First-principles data

| Crystal | Case | Theory | Remark | Minimum Mo-Al separation across the interface [angstrom] | Minimum Mo-O separation across the interface [angstrom] |
|---|---|---|---|---|---|
| coincidence interface of Mo(110) with Al-terminated α-Al2O3(0001) | 11:4 coincidence cell, rotation angle 7.1°, Al2O3 strained by 2.4% and -3.9% | DFT (r2SCAN) | an idealized interface; the partner is strained, as a thick film wouldn't be | 2.73 | 2.05 |